Computed values

- I-42m Cu2CdGeTe4(001) on Pm-3m BaZrO3(100): r2SCAN+rVV10 with HSE06 band edges band offset VBM(Cu₂CdGeTe₄) − VBM(BaZrO₃) 2.08 eV, band offset CBM(Cu₂CdGeTe₄) − CBM(BaZrO₃) -2.07 eV
- BaTiSi₃O₉(112̄0) covered by Ta₃N₅(110): r2SCAN+rVV10 with HSE06 band edges band offset VBM(Ta₃N₅) − VBM(BaTiSi₃O₉) 2.42 eV, band offset CBM(Ta₃N₅) − CBM(BaTiSi₃O₉) -0.41 eV
- F-43m InAs(100) on F-43m GaSb(100), fit 2: r2SCAN+rVV10 with HSE06 band edges band offset VBM(InAs) − VBM(GaSb) -0.57 eV [experiment: the interface of GaSb with InAs: valence band offset 0.51 eV (in size, InAs grown on GaSb)]
- Al₆Ge₅(101̄1) covered by KBrO₃(112̄0): r2SCAN+rVV10 with HSE06 band edges band offset VBM(KBrO₃) − VBM(Al₆Ge₅) -3.01 eV, band offset CBM(KBrO₃) − CBM(Al₆Ge₅) 0.97 eV
- SrS(100) covered by MoO₃(100): r2SCAN+rVV10 with HSE06 band edges band offset VBM(MoO₃) − VBM(SrS) -2.33 eV, band offset CBM(MoO₃) − CBM(SrS) -2.54 eV
- RuSb₂(110) covered by Te₄O₉(0001): r2SCAN+rVV10 with HSE06 band edges band offset VBM(Te₄O₉) − VBM(RuSb₂) -2.56 eV, band offset CBM(Te₄O₉) − CBM(RuSb₂) 0.53 eV
- LaOF(001) covered by Cu₂CdGeSe₄(001): r2SCAN+rVV10 with HSE06 band edges band offset VBM(Cu₂CdGeSe₄) − VBM(LaOF) 2.36 eV, band offset CBM(Cu₂CdGeSe₄) − CBM(LaOF) -3.21 eV
- F-43m BeS(110) on Fd-3m MgAl2O4(110): r2SCAN+rVV10 with HSE06 band edges band offset VBM(BeS) − VBM(MgAl₂O₄) 2.05 eV, band offset CBM(BeS) − CBM(MgAl₂O₄) -1.14 eV
- AgGaSe₂(110) covered by AgAlSe₂(110), fit 2: r2SCAN+rVV10 with HSE06 band edges (remark: not checked against measurements) band offset VBM(AgAlSe₂) − VBM(AgGaSe₂) -0.32 eV, band offset CBM(AgAlSe₂) − CBM(AgGaSe₂) 0.61 eV
- InGaSb₂(112) [zincblende (110)] covered by AgAlTe₂(110), fit 2: r2SCAN+rVV10 with dielectric-dependent hybrid r2SCAN band edges (remark: not checked against measurements) band offset VBM(AgAlTe₂) − VBM(InGaSb₂) -1.02 eV, band offset CBM(AgAlTe₂) − CBM(InGaSb₂) 1.21 eV
- AlInP₂(112) [zincblende (110)] covered by ZnSe(110), fit 2: r2SCAN+rVV10 (remark: not checked against measurements) band offset VBM(ZnSe) − VBM(AlInP₂) -0.21 eV, band offset CBM(ZnSe) − CBM(AlInP₂) -0.24 eV
- P63mc ZnO(10-10) on Pnma Ca2GeO4(100): r2SCAN+rVV10 with HSE06 band edges band offset VBM(ZnO) − VBM(Ca₂GeO₄) 0.84 eV, band offset CBM(ZnO) − CBM(Ca₂GeO₄) -2.09 eV